First-principles data

BeP2 (space group C2/c) by r2SCAN+rVV10 => ΔH$_f$ -0.40 eV/atom
ErNi4P2 (space group P42/mnm, No. 136) by PBEsol => phonon contribution to the resistivity at T = 300 K along the best-conducting axis 27.80 μΩ·cm, electrical resistivity anisotropy ratio (max/min) 1.84, Ziman resistivity ρ$_e$-ph at T = 77 K 4.67 μΩ·cm, phonon-limited (1/ρ)(dρ/dT) at T = 300 K 0.387 % per K, Drude transport lifetime τ$_{tr}$ at T = 300 K 17.2 fs, ħω_p (PBEsol) 2.66 eV
CuNiMnO$_4$ (space group #95), temperature: 300, grain: 20 by r2SCAN+U => Γ$_{4ph}$/Γ$_{total}$ of heat-carrying phonons at 300 K (r2SCAN+U, BTE) 5.8 %, r2SCAN+U BTE phonon MFP at 50% thermal conductivity accumulation at 300 K 41.2 nm
Sr$_3$Ga$_2$As$_4$ (space group #15) by r2SCAN => mass per unit volume 4.78 g/cm^3, decomposition energy ΔE$_d$ (compound minus competing phases) -6 meV per atom, crystal binding energy relative to isolated atoms 3.56 eV/atom [observed: density = 4.847 g/cm³ (single crystal, 200 K, calculated from X-ray cell)]
La3BiS6 (space group P21/m) by r2SCAN => magnetic moment 0.00 Bohr magnetons per atom
Ti$_3$Mo$_2$ (space group #139) by r2SCAN+rVV10 (remark: the magnetic order is undecided) => largest site-resolved magnetic moment 0.20 μ_B, saturation magnetic polarisation J$_s$ 0.09 T, magnitude of the spin polarisation P at the Fermi energy 1 %, energy gain of the FM state over the most stable alternative spin configuration 2 meV per magnetic atom
Tm$_3$Fe$_2$Ge$_3$ (space group #63) by Meep, on r2SCAN => WGP extinction ratio at 365 nm 25.4 dB, wire grid polarizer transmission (365 nm) 65 %
ordered ZnTe$_{0.5}$Se$_{0.5}$ (space group #160) by AMSET without the carriers' screening of phonons (r2SCAN's bands fitted to HSE06's, with spin-orbit coupling) => polar optical phonon (POP) fraction of intrinsic electron scattering at 600 K 97 %, ratio of the maximum n-type power factor along the best axis to the worst-axis power factor at the same carrier concentration (AMSET, 600 K) 1.2, AMSET power factor at 600 K and optimal electron doping along the most favourable axis 5.1 μW/(cm K²), electrical conductivity at an electron concentration of 10¹⁹ cm⁻³ and 600 K (AMSET) 189 S/cm, AMSET-calculated mobility at 600 K for an electron concentration of 10¹⁹ cm⁻³ 118 cm² V⁻¹ s⁻¹